layered hexagonal GaN co-doped with 12.5 cat% Ca and 12.5 cat% Ge, held flat, stress-free, one quasi-random Ga36Ca6Ge6N48 cell / r2SCAN meta-GGA (remark: not checked against measurements) / cell length a: 3.400 Å / cell length c: 4.665 Å
amorphous indium gallium zinc oxide with an atomic ratio of In:Ga:Zn = 10:1:1, O atom (bonded to 3 In; 2.98 Å from the defect) at an O vacancy holding two H (charge +2; as one H on metal and a hydroxyl; the missing O was bonded to 3 In and 1 Ga; nearest metals Ga at 1.8 Å, In at 2.2 Å, In at 2.5 Å, In at 2.8 Å and In at 3.6 Å) / r2SCAN meta-GGA (remark: not checked against measurements; a learned potential made the glass; includes a lasting rearrangement of the glass; without the cell's charged background, about 0.2 eV higher per unit of positive charge; with the core hole its sign may differ) / O 1s binding energy shift without final-state effects, relative to the O average in the defect-free film: 0.02 eV / O 1s binding energy shift in the initial-state approximation, relative to the same atom without the defect: 0.14 eV
shorted capacitor of polar (Pca21) Hf0.5Zr0.5O2 (001) on Ti-ended TiN(111) and under Ta(110), 8 cation planes thick, ordered alloy, rock-salt TiN and bcc Ta strained to fit the film, abrupt single-domain model, polarization counted from cubic fluorite, at the top electrode / PBEsol on r2SCAN+rVV10 geometries (remark: the same calculation in r2SCAN+rVV10 missed its lab check; includes any change in the interface's bonding) / ΔΦ_B for electrons (P away from electrode − P toward electrode): -0.61 eV
interstitial Ir in amorphous HfAl₂O₅, charge +1, Fermi level at mid-gap, mean over cells' lowest sites / PBEsol on r2SCAN geometries (remark: not checked against measurements; a learned potential made the glass; the glass settled further in some cells) / solution energy referenced to bulk Ir: 2.77 eV / E_sol vs. isolated Ir atom: -5.60 eV
the reaction (CH3)2NNH2* → N(CH3)2* + NH2* on Rh(111) precovered with 9.9 F per nm², 1.01 nm² cell / harmonic transition-state theory on r2SCAN+rVV10//rev-vdW-DF2 (remark: the same calculation in rev-vdW-DF2 missed its lab check on clean surfaces' barriers; the barrier may be too high, as the path starts above the reactants' lowest state; the slab's lower magnetic state isn't used; may be too fast, as any rise to the separated fragments isn't counted) / log10 of the forward rate constant in s⁻¹ at 200 °C: -1.5 / log10 of the forward rate constant in s⁻¹ at 300 °C: 0.9 / log10 of the forward rate constant in s⁻¹ at 400 °C: 2.6
CH₃OH adsorbed on the MeCp-precovered Ir(111) surface (1.9 MeCp/nm²), 1.61 nm² cell / rev-vdW-DF2 (remark: this method missed its lab check on clean surfaces; the clean surface's cell may differ in width; it binds differently on the clean surface) / E_ads − E_ads(clean surface), positive if weaker: 0.17 eV
HF-induced splitting of the Si–N bond in a water-solvated silicon nitride cluster (Si(OH)₃-NH₂), 6 further explicit waters, etchant at 1 mol/L, associative path / ωB97M-V/SMD//B3LYP-D4 (remark: this method missed its lab check; the change with temperature is unreliable; ωB97M-V's Si-N barriers are far below those from measured etch rates) / Δ‡G at 80 °C (greatest increase from the reactants or any preceding local minimum): 30.4 kJ/mol / log10 of the Eyring rate constant per bond (s⁻¹) at 80 °C and 1 M etchant: 8.4
polar orthorhombic (Pca21) ZrO2 with Mg on 3.12% of the cation sites and Ta on 6.25% of the cation sites, stress-free, one quasi-random Zr29Ta2MgO64 cell, uniform polarization reversal with the polar and spacer layers swapping roles / r2SCAN meta-GGA (remark: the same calculation in r2SCAN+rVV10 missed its lab check; another path to the same state is lower; real films switch at far lower fields) / ideal coercive field from the steepest point of the switching energy profile, forward: 10.5 MV/cm / intrinsic E_c from the steepest slope of the path (backward): 10.2 MV/cm
H₂* → 2 H* on aluminum/rhodium-terminated RhAl(110) precovered with 6.9 chlorine atoms per square nanometre, 1.01 nm² cell / optB88-vdW//rev-vdW-DF2 (remark: the same calculation in rev-vdW-DF2 missed its lab check on clean surfaces' barriers) / intrinsic activation energy of the surface step, from the adsorbed reactant: 0.10 eV / E_a of the reverse step, with the products adsorbed apart as the reference: 0.33 eV / ΔE_a,app (covered − clean), with gas-phase reference states: 0.21 eV
bare Nb(110) surface, ordered monolayer of the amine C4H11N (R-NH2 → RNH2*, R = butyl), 3.72 molecules per nm², 2 per cell / rev-vdW-DF2 (remark: not checked against measurements) / grafting energy per molecule from the vapour onto the ungrafted surface (favourable when negative): -1.22 eV / reaction energy per unit area relative to the uncoated surface and gas-phase molecules (negative = favorable): -4.5 eV/nm² / work function of the bare surface: 4.68 eV
C-doped AlP (F-43m, 6.25% of P sites substituted, 1.5×10²¹ cm⁻³), periodic array of neutral dopants, at the undoped r2SCAN lattice, no spin-orbit coupling / TASK on r2SCAN geometries (remark: not checked against measurements) / hole Fermi energy (E_v − E_F) with the acceptors replaced by host atoms and their holes compensated by jellium: 0.211 eV
NH₂ adsorbed on the Ru(0001) surface precovered with 6.9 × 10^14 CH₃/cm², 1.02 nm² cell / rev-vdW-DF2 (remark: this method missed its lab check on clean surfaces) / formation energy with NH₃(g) and H₂(g) as reference states: -0.22 eV / E_ads − E_ads(clean surface), positive if weaker: 0.53 eV